zinc sulfide (ZnS) (R3m, no. 160), +3% isotropic strain within the (0001) plane by DFT-HSE06 → calculated minimum vertical band gap 3.001 eV, strain energy 16.42 meV per atom, average in-plane stress (σxx + σyy)/2 (tensile > 0) 4.213 GPa; vs lab value: unstrained ZnS (zinc blende, F-43m): band gap = 3.7 eV
V₂CdMgO₇ (C2, no. 5) by GW (G₀W₀@r²SCAN) → calculated Eg 4.84 eV
zinc-blende scandium nitride (F-43m, no. 216) by DFT-PBEsol → maximum zone-centre vibrational frequency of the computational cell 601.7 cm⁻¹
Mn4S3Te (Cm), on the lattice of Cd4S3Te by DFT-r2SCAN → highest spin magnetic moment among all atomic sites 4.647 μ_B